First-principles data

When a dilute Si solute in Mn6Ge2B (P-62m) is calculated with DFT-r2SCAN (remark: it replaces B), the enthalpy of solution at saturation is -0.26 eV, the volume change of the host lattice is 7.9 Å³ per solute atom and the impurity moment μ$_{imp}$ is -0.2 μB.
We ran DFT-r2SCAN on the (101) surface of TaW7 (P4/mmm) (ending in half a plane of TaW over 2 W) and found that its surface energy is 3.9 J m⁻².